DFT results

When Ni2In (P-3m1) is calculated with r2SCAN, the density is 9.518 g/cm³, the mean distance to the nearest neighbour is 2.553 Å, the lattice constant a is 4.226 Å, the lattice constant c is 5.238 Å and the shortest distance from Ni to another atom is 2.524 Å.